{"compound": "CdSbS₂Br(010) surface", "space_group": "C2/m", "system": "5.9 Å film", "method": "WC", "remark": "doubtful: it includes the strain energy of another functional's geometry", "surface energy σ [J m-2]": 0.6}
{"compound": "Mg2SnZn3S3Se3", "space_group": "P31m", "system": "(10-10) surface, 6.0 Å film", "method": "DFT (LDA)", "remark": "doubtful: it includes the strain energy of another functional's geometry", "surface energy σ [J m-2]": 0.5}
{"compound": "B2 NiAl", "space_group": "Pm-3m", "system": "(110) surface, 6.1 Å film", "method": "DFT-PBEsol", "surface energy σ [J m-2]": 1.8}
{"compound": "CoNiSi₄(112̄0) surface", "space_group": "R3̄m", "system": "7.5 Å film", "method": "WC", "remark": "doubtful: it includes the strain energy of another functional's geometry", "surface energy σ [J m-2]": 1.7}